Computed values

Ca2Cu3As (R-3m) / DFT-LDA (remark: doubtful: it includes the strain energy of another functional's geometry) / formation energy: -0.31 eV per atom
ZnSnBi2 (I-42d) / r2SCAN meta-GGA / formation energy: 0.05 eV per atom
Ga4Al3SbAs6 (R3m) / r2SCAN meta-GGA / formation energy: -0.46 eV per atom
ScGe3 (P6_3/mmc) / r2SCAN meta-GGA / formation energy: -0.20 eV per atom
ordered SrTe0.75S0.25 (Pm-3m) / PET-OMat-S (machine-learned potential) / formation energy: -1.78 eV per atom
AsRhF6 (R-3) / RPA@r2SCAN / formation energy: -1.71 eV per atom
Hg3Zn3S2Se4 (Cm) / DFT (PBEsol) / formation energy: -0.42 eV per atom
VRuCoPt (Pmmm) / PET-OMat-S (machine-learned potential) / formation energy: -0.29 eV per atom